crystal & symmetry & functional & remark & ΔE_mix vs. C2/m MnFeCo₃Ni₃ and C2/m MnFeCo₃Pd₃ [meV atom⁻¹] \\
\hline
MnFeCo₃NiPd₂ & C2/m & hybrid DFT (HSE06) & doubtful: it includes the strain energy of another functional's geometry & -4.506 \\